First-principles data

- OH/NH-covered β-Si3N4(0001), with 6.0 OH nm⁻² and 6.0 NH nm⁻², reaction O-H* + MoO2Br2 → O-MoO2Br* + HBr, cell footprint 1.50 nm², gas pressure set to 10 Pa: transition-state theory on rev-vdW-DF2//r2SCAN+rVV10 (remark: this method missed its lab check on sticking probabilities; the slab has a lower form) base-10 logarithm of the per-site net rate in s⁻¹ at 150 °C, assuming no competing reactions -3.9, base-10 logarithm of the per-site net rate in s⁻¹ at 250 °C, assuming no competing reactions -3.2, base-10 logarithm of the per-site net rate in s⁻¹ at 350 °C, assuming no competing reactions -2.8, base-10 logarithm of the per-site net rate in s⁻¹ at 450 °C, assuming no competing reactions -2.4
- a-TiO2 with a surface OH coverage of 4.1 per nm², reaction [C2H3O2]* + Hf(NMe2)4 → NMe2* + [C2H3O2]Hf(NMe2)3* (Hf(NMe2)4 = tetrakis(dimethylamido)hafnium) at a full inhibitor layer of acetic acid (bound by AcOH + OH* → C2H3O2* + H2O; 4.1 per nm²), less one molecule per cell,, cell footprint 1.46 nm², gas pressure set to 10 Pa: transition-state theory on r2SCAN+rVV10 (remark: not checked against measurements; one patch of a glass that a learned potential made; other bonds change too; the product can fall back, so it assumes a further step that takes 1 s; with estimated vibrations) base-10 logarithm of the per-site net rate in s⁻¹ at 150 °C, assuming no competing reactions -2.5, base-10 logarithm of the per-site net rate in s⁻¹ at 250 °C, assuming no competing reactions -5.7, base-10 logarithm of the per-site net rate in s⁻¹ at 350 °C, assuming no competing reactions -7.8
- hydroxylated m-ZrO2(-111) with 4.5 bridging OH/nm², reaction [C5H7O2]* + MoO2Cl2 → Cl* + [C5H7O2]MoO2Cl* at a full inhibitor layer of acetylacetone (enol) (bound by Hacac + OH* → C5H7O2* + H2O; 3.0 per nm²), less one molecule per cell,, cell footprint 1.33 nm², gas pressure set to 10 Pa: transition-state theory on r2SCAN+rVV10 (remark: not checked against measurements; the product can fall back, so it assumes a further step that takes 1 s; the reference layer relaxed to a lower form; with estimated vibrations) base-10 logarithm of the per-site net rate in s⁻¹ at 250 °C, assuming no competing reactions -8.4, base-10 logarithm of the per-site net rate in s⁻¹ at 400 °C, assuming no competing reactions -9.8, base-10 logarithm of the per-site net rate in s⁻¹ at 550 °C, assuming no competing reactions -10.7
- methylated amorphous SiO2 (a model of SiOCH), with 2.8 Si-CH3 and 1.4 OH per nm², reaction O-H* + SiH2I2 → O-SiH2I* + HI at a full inhibitor layer of (dimethylamino)trimethylsilane (bound by SiMe3(NMe2) + H* → SiC3H9* + C2H7N; 0.7 per nm²), 1.45 nm² cell, gas at 10 Pa: transition-state theory on ωB97M-V//r2SCAN+rVV10 (remark: not checked against measurements; one patch of a glass that a learned potential made; the slab may have a lower form; with estimated vibrations) base-10 logarithm of the per-site net rate in s⁻¹ at 250 °C, assuming no competing reactions -9.4, base-10 logarithm of the per-site net rate in s⁻¹ at 400 °C, assuming no competing reactions -7.5, base-10 logarithm of the per-site net rate in s⁻¹ at 550 °C, assuming no competing reactions -6.3
- bare (001) face of TiSi2 in the C54 structure (Strukturbericht notation), reaction [C2H3O2]* + Hf(NMe2)4 → NMe2* + [C2H3O2]Hf(NMe2)3* (Hf(NMe2)4 = tetrakis(dimethylamido)hafnium) at a full inhibitor layer of acetic acid (bound by AcOH → C2H3O2* + H*; 3.2 per nm²), cell footprint 1.57 nm², gas pressure set to 10 Pa: transition-state theory on optB88-vdW//r2SCAN+rVV10 (remark: not checked against measurements; from a constrained structure, not a true saddle; the product can fall back, so it assumes a further step that takes 1 s; the slab has a lower form; with estimated vibrations) base-10 logarithm of the per-site net rate in s⁻¹ at 150 °C, assuming no competing reactions -14.6, base-10 logarithm of the per-site net rate in s⁻¹ at 250 °C, assuming no competing reactions -15.7, base-10 logarithm of the per-site net rate in s⁻¹ at 350 °C, assuming no competing reactions -16.4
- bare Pt(111), reaction MoO2Cl2 → MoO2Cl* + Cl* at a full inhibitor layer of ethanol (bound by EtOH → C2H5O* + ½ H2; 4.2 per nm²), 1.67 nm² cell, gas at 10 Pa: transition-state theory on r2SCAN+rVV10 (remark: not checked against measurements; from a constrained structure, not a true saddle; the inhibitors move aside, over an unknown barrier; the product can fall back, so it assumes a further step that takes 1 s; the reference layer relaxed to a lower form; the top may be a constrained point on the way into the layer; with estimated vibrations) base-10 logarithm of the per-site net rate in s⁻¹ at 250 °C, assuming no competing reactions -3.7, base-10 logarithm of the per-site net rate in s⁻¹ at 400 °C, assuming no competing reactions -5.8, base-10 logarithm of the per-site net rate in s⁻¹ at 550 °C, assuming no competing reactions -7.1
- bare (0001) face of ruthenium, reaction HfCp(NMe2)3 → C11H22HfN3* + H* (by C-H scission; HfCp(NMe2)3 = (cyclopentadienyl)tris(dimethylamido)hafnium) at a full inhibitor layer of C6H6 (bound by C6H6 → C6H6*; 2.5 per nm²), less one molecule per cell,, cell footprint 1.57 nm², gas pressure set to 10 Pa: transition-state theory on optB88-vdW//r2SCAN+rVV10 (remark: not checked against measurements; an unconfirmed saddle; assumes that the H is carried off; the inhibitors move aside, over an unknown barrier; with estimated vibrations) base-10 logarithm of the per-site net rate in s⁻¹ at 150 °C, assuming no competing reactions 2.6, base-10 logarithm of the per-site net rate in s⁻¹ at 250 °C, assuming no competing reactions 0.8, base-10 logarithm of the per-site net rate in s⁻¹ at 350 °C, assuming no competing reactions -0.4
- amorphous MoO3 with 4.1 OH per nm² (a model of molybdenum's native oxide), reaction HfCl4 → HfCl3* + Cl*, 1.46 nm² cell, gas at 10 Pa: transition-state theory on rev-vdW-DF2//r2SCAN+rVV10 (remark: this method missed its lab check on sticking probabilities; an upper limit; from a constrained structure, not a true saddle; one patch of a glass that a learned potential made; other bonds change too; the product can fall back, so it assumes a further step that takes 1 s; with estimated vibrations) base-10 logarithm of the per-site net rate in s⁻¹ at 150 °C, assuming no competing reactions -4.6, base-10 logarithm of the per-site net rate in s⁻¹ at 250 °C, assuming no competing reactions -6.4, base-10 logarithm of the per-site net rate in s⁻¹ at 350 °C, assuming no competing reactions -7.6, base-10 logarithm of the per-site net rate in s⁻¹ at 450 °C, assuming no competing reactions -8.4
- bare W(110), reaction [C2H3O2]* + Mo(PhEt)2 → [C2H3O2]Mo(PhEt)* + PhEt (Mo(PhEt)2 = bis(ethylbenzene)molybdenum) at a full inhibitor layer of acetic acid (bound by AcOH → C2H3O2* + ½ H2; 7.4 per nm²), 1.48 nm² cell, gas at 10 Pa: transition-state theory on rev-vdW-DF2//r2SCAN+rVV10 (remark: not checked against measurements; from a constrained structure, not a true saddle; with estimated vibrations) base-10 logarithm of the per-site net rate in s⁻¹ at 150 °C, assuming no competing reactions -17.4, base-10 logarithm of the per-site net rate in s⁻¹ at 250 °C, assuming no competing reactions -14.7, base-10 logarithm of the per-site net rate in s⁻¹ at 350 °C, assuming no competing reactions -12.8
- a-Ta2O5 with a surface OH coverage of 4.7 per nm², reaction O-[C3H9Si]* + Hf(NMe2)4 → O-Hf(NMe2)3* + [C3H9Si]NMe2 (Hf(NMe2)4 = tetrakis(dimethylamido)hafnium) at a full inhibitor layer of (dimethylamino)trimethylsilane (bound by SiMe3(NMe2) + H* → SiC3H9* + C2H7N; 3.9 per nm²), less one molecule per cell,, cell footprint 1.27 nm², gas pressure set to 10 Pa: transition-state theory on optB88-vdW//r2SCAN+rVV10 (remark: not checked against measurements; from a constrained structure, not a true saddle; one patch of a glass that a learned potential made; the slab has a lower form; with estimated vibrations) base-10 logarithm of the per-site net rate in s⁻¹ at 150 °C, assuming no competing reactions -19.9, base-10 logarithm of the per-site net rate in s⁻¹ at 250 °C, assuming no competing reactions -17.1, base-10 logarithm of the per-site net rate in s⁻¹ at 350 °C, assuming no competing reactions -15.3
- amorphous Al2O3 with 7.2 OH per nm², reaction O-H* + GaCl3 → O-GaCl2* + HCl at a full inhibitor layer of (dimethylamino)trimethylsilane (bound by SiMe3(NMe2) + H* → SiC3H9* + C2H7N; 2.7 per nm²), 1.11 nm² cell, gas at 10 Pa: transition-state theory on HSE06-D3(BJ)//r2SCAN+rVV10 (remark: not checked against measurements; one patch of a glass that a learned potential made; the slab has a lower form; with estimated vibrations) base-10 logarithm of the per-site net rate in s⁻¹ at 150 °C, assuming no competing reactions -1.4, base-10 logarithm of the per-site net rate in s⁻¹ at 250 °C, assuming no competing reactions 0.8, base-10 logarithm of the per-site net rate in s⁻¹ at 350 °C, assuming no competing reactions 0.7
- bare TiN(100) slab, reaction [C5H4N]* + Mo(NtBu)2(NMe2)2 → NMe2* + [C5H4N]Mo(NtBu)2(NMe2)* (Mo(NtBu)2(NMe2)2 = bis(tert-butylimido)bis(dimethylamido)molybdenum) at a full inhibitor layer of pyridine (bound by pyridine → C5H4N* + ½ H2; 4.5 per nm²), less one molecule per cell,, cell footprint 1.78 nm², gas pressure set to 10 Pa: transition-state theory on r2SCAN+rVV10 (remark: not checked against measurements; from a constrained structure, not a true saddle; the final products' energy is unknown; with estimated vibrations) base-10 logarithm of the per-site net rate in s⁻¹ at 150 °C, assuming no competing reactions -46.6, base-10 logarithm of the per-site net rate in s⁻¹ at 250 °C, assuming no competing reactions -39.1, base-10 logarithm of the per-site net rate in s⁻¹ at 350 °C, assuming no competing reactions -34.0
- bare (110) face of molybdenum, reaction Mo(cht)(CO)3 → Mo(cht)(CO)2* + CO* (Mo(cht)(CO)3 = tricarbonyl(cycloheptatriene)molybdenum) at a full inhibitor layer of bis(dimethylamino)dimethylsilane (bound by SiMe2(NMe2)2 → SiC6H17N2* + ½ H2; 2.0 per nm²), cell footprint 1.54 nm², gas pressure set to 10 Pa: transition-state theory on r2SCAN+rVV10 (remark: not checked against measurements; from a constrained structure, not a true saddle; the inhibitors move aside, over an unknown barrier; the rate leaves out the wait in a deeper state, so may be far too fast; the top may be a constrained point on the way into the layer; with estimated vibrations) base-10 logarithm of the per-site net rate in s⁻¹ at 150 °C, assuming no competing reactions -6.8, base-10 logarithm of the per-site net rate in s⁻¹ at 250 °C, assuming no competing reactions -6.2, base-10 logarithm of the per-site net rate in s⁻¹ at 350 °C, assuming no competing reactions -5.7
- Si(100)-(2×1), with one H on each dimer atom, reaction Si-H* + MoCl5 → Si-Cl* + MoHCl4 at a full inhibitor layer of butylphosphonic acid (bound by BuPO3H2 + H* → PC4H10O3* + H2; 5.1 per nm²), 1.18 nm² cell, gas at 10 Pa: transition-state theory on r2SCAN+rVV10 (remark: not checked against measurements; a surface atom is drawn up, over an unknown barrier; from a constrained structure, not a true saddle; other bonds change too; the final products' energy is unknown; with estimated vibrations) base-10 logarithm of the per-site net rate in s⁻¹ at 250 °C, assuming no competing reactions -23.1, base-10 logarithm of the per-site net rate in s⁻¹ at 400 °C, assuming no competing reactions -18.0, base-10 logarithm of the per-site net rate in s⁻¹ at 550 °C, assuming no competing reactions -14.8
- Cu2O(100) with 5.6 bridging OH per nm² (a model of copper's native oxide), reaction [C4H9O3P]H* + Hf(NMe2)4 → [C4H9O3P]Hf(NMe2)3* + HNMe2 (Hf(NMe2)4 = tetrakis(dimethylamido)hafnium) at a full inhibitor layer of butylphosphonic acid (bound by BuPO3H2 + OH* → PC4H10O3* + H2O; 5.6 per nm²), 1.43 nm² cell, gas at 10 Pa: transition-state theory on HSE06-D3(BJ)//r2SCAN+rVV10 (remark: not checked against measurements; from a constrained structure, not a true saddle; the final products' energy is unknown; with estimated vibrations) base-10 logarithm of the per-site net rate in s⁻¹ at 150 °C, assuming no competing reactions -68.6, base-10 logarithm of the per-site net rate in s⁻¹ at 250 °C, assuming no competing reactions -56.5, base-10 logarithm of the per-site net rate in s⁻¹ at 350 °C, assuming no competing reactions -48.3
- a-HfO2 with a surface OH coverage of 6.7 per nm², reaction O-H* + HfCl4 → O-HfCl3* + HCl at a full inhibitor layer of HCOOH (bound by HCOOH + OH* → CHO2* + H2O; 6.7 per nm²), less one molecule per cell,, cell footprint 1.19 nm², gas pressure set to 10 Pa: transition-state theory on optB88-vdW//r2SCAN+rVV10 (remark: not checked against measurements; from a constrained structure, not a true saddle; one patch of a glass that a learned potential made; other bonds change too; with estimated vibrations) base-10 logarithm of the per-site net rate in s⁻¹ at 150 °C, assuming no competing reactions -14.3, base-10 logarithm of the per-site net rate in s⁻¹ at 250 °C, assuming no competing reactions -11.0, base-10 logarithm of the per-site net rate in s⁻¹ at 350 °C, assuming no competing reactions -9.4
- amorphous WO3 with 4.1 OH per nm² (a model of tungsten's native oxide), reaction C4H9S* + H2O → BuSH + OH* at a full inhibitor layer of butanethiol (bound by BuSH + OH* → C4H9S* + H2O; 4.1 per nm²), 1.46 nm² cell, gas at 10 Pa: transition-state theory on rev-vdW-DF2//r2SCAN+rVV10 (remark: r2SCAN+rVV10 missed its lab check on layers' densities and losses; an approximate top, which may be no true saddle; one patch of a glass that a learned potential made; the loss may only thin the layer; with estimated vibrations) base-10 logarithm of the per-site net rate in s⁻¹ at 150 °C, assuming no competing reactions -9.8, base-10 logarithm of the per-site net rate in s⁻¹ at 250 °C, assuming no competing reactions -7.3, base-10 logarithm of the per-site net rate in s⁻¹ at 350 °C, assuming no competing reactions -5.6, base-10 logarithm of the per-site net rate in s⁻¹ at 450 °C, assuming no competing reactions -4.3